Simulation summary

[rev-vdW-DF2] rhombohedral PbSiCSn (#160): formation energy = 0.18 eV per atom
[WC] hexagonal WSi2 (P6222): formation energy = -0.34 eV per atom; vs experiment: WSi2 (I4/mmm): formation enthalpy = -92.885 kJ/mol, or -0.32089 eV/atom
[PBE+U] trigonal CsNiSiO4 (#159): formation energy = -2.14 eV per atom
[SevenNet-0 (machine-learned potential)] La2YLuO6 (Pm): formation energy = -3.50 eV per atom